DFT results

formula	symmetry	system	method	result
tetragonal K₂TlTaTe₄	#121	temperature: 300, carriers: holes, doping: 19	r2SCAN	DP constant for holes 1.0 eV; electronic relative permittivity ε_el provided to AMSET 6.4
tetragonal lanthanum copper oxysulfide	#129	temperature: 300, carriers: holes, doping: 19	r2SCAN	DP constant for holes 2.1 eV; electronic relative permittivity ε_el provided to AMSET 6.7; relative permittivity ε_r (static, AMSET input) 20.8; effective polar phonon energy 39 meV; longitudinal modulus C_L as entered in AMSET 148 GPa